| crystal | space group | case | functional | magnetic moment [μB per atom] |
|---|---|---|---|---|
| TaV3O8 | Cmmm | biaxially strained by -0.8% in the (100) plane | GGA-PBEsol | 0.3 |
| Ta2Cr3NbC6 | Pmmm | +1.5% axial strain in the [010] direction | RPBE | 0.5 |